Calculated properties

transition state of OH⁻-mediated Ta-O bond scission in TaO(OH)2-OTaO(OH)2 (a Ta2O5 cluster model) in aqueous solution, 1 further explicit water, etchant at 1 mol/L, hydrolysis; at this point: Ta-O breaks by ωB97M-V/SMD//B3LYP-D4 => Wiberg bond index (WBI) for the Ta-O bond to the departing group 0.04, IAO net charge q(Ta) of the central atom 1.97 e, charge of the departing O atom in the intrinsic atomic orbital basis -0.84 e